amorphous In-Ga-Zn-O (In:Ga:Zn = 2:3:1), In atom (bonded to 6 O at 2.11 to 2.40 Å), defect-free, quenched sample 8; HSE06 on r2SCAN geometries (remark: such values missed their lab check, which had only other elements; a learned potential made the glass); ¹¹⁵In nuclear quadrupole coupling constant (C_Q) 254 MHz